Calculated properties

| formula | symmetry | system | functional | result |
|---|---|---|---|---|
| NbVO5 | Cm | - | GGA-PBEsol | orientationally averaged effective hole mass (harmonic average) 2.059 m_0 |
| TaTiRu2Rh2Co2 | No. 47 | (001) in-plane biaxial strain of -2.4% | optB88-vdW | electronic DOS in a window of about ±0.2 eV centered on the Fermi energy 1.039 states/eV per atom |